First-principles data

At the MACE-MPA-0+D3(BJ) (machine-learned potential) level, lithium formate monohydrate (LiCH₃O₃) (ε_biax = -1.5% in the (001) plane, all other strains zero) (remark: without LO-TO splitting) shows a highest-frequency Γ mode without LO–TO splitting of 3402 cm-1. At the MACE-MPA-0 (machine-learned potential) level, NiSc (Pm-3m) (+1.5% biaxial strain in the (001) plane) shows a total energy per atom referenced to zero strain of 4.482 meV atom⁻¹ and an average of the two in-plane principal stresses (tension taken as positive) of 2.966 GPa. At the MACE-MPA-0 (machine-learned potential) level, YSc₂AlN₄ (R3̄m) shows an incompressibility of 188 GPa. When MnTe (NiAs type, P63/mmc) is measured, the band gap is 1.3 eV. At the r2SCAN level, MnTe (R-3m) shows a theoretical electronic band gap of 0.40 eV. At the r2SCAN0 level, MgCdSe₂ (R3m) (at the lattice parameters of MgZnSe₂) shows a theoretical smallest direct gap of 3.797 eV. At the PET-OMat-S (machine-learned potential) level, WMo₂ (P3̄m1) (remark: without LO-TO splitting) shows a highest-frequency Γ mode without LO–TO splitting of 233 cm-1. At the LDA level, ZrSiGe2 (Pmm2) shows an atomic volume of 19.0 A^3/atom. According to LDA, LiZr₂NiIn (Cmmm) (+0.5% equibiaxial strain in (001)) has an atomic volume of 17.4 A^3/atom. At the PBEsol level, Ta₃NbO₁₀ (Amm2) shows an electron effective mass m* of 0.86 m₀. According to SevenNet-0 (machine-learned potential), SbNbSe₄ (Cmmm) has a Hill-averaged shear modulus G_H of 12.82 GPa and a modulus of elasticity (Hill average) of 35.76 GPa. At the PBEsol level, LaIr₃GeSi (P6/mmm) (-3% equibiaxial strain in (0001)) shows a lattice parameter along the a axis of 5.435 Å, a c of 7.666 Å, a crystal density of 13.82 g/cm^3, a mean NN distance of 2.563 Å, a minimum first-shell distance around La of 3.138 Å and a maximum distance from La to its first-shell neighbors of 3.833 Å. At the PBEsol level, NiAs-type PtPb (+1% equibiaxial strain in (101̄0)) shows an electronic density of states near the Fermi level (within about 0.2 eV) of 0.497 states/eV per atom, an average Fermi velocity of 7.777 10⁵ m/s, a total energy per atom referenced to zero strain of 1.934 meV atom⁻¹ and an average of the two in-plane principal stresses (tension taken as positive) of 1.460 GPa. According to PBE, KYS₂ (R3̄m) (at the lattice parameters of KBiS₂) has an elastic tensor component C33 of 57.39 GPa, an elastic tensor component C44 of 18.61 GPa, an isotropic Poisson ratio (VRH) of 0.208, a speed of sound (longitudinal, polycrystalline) of 4.727 km/s, a v_t (polycrystal) of 2.870 km/s and a Debye temperature from elastic constants of 311.4 K. At the MACE-MPA-0 (machine-learned potential) level, Zn₂SeTe (Amm2) shows a lowest Γ-point phonon frequency excluding acoustic modes (imaginary reported as negative) of -64.62 cm-1. According to PBEsol, MgLa₂TiO₆ (P4/mmm) has a theoretical electronic band gap of 1.85 eV. According to r2SCAN, YSc2InN4 (I-4m2) has an atomic volume of 12.6 A^3/atom.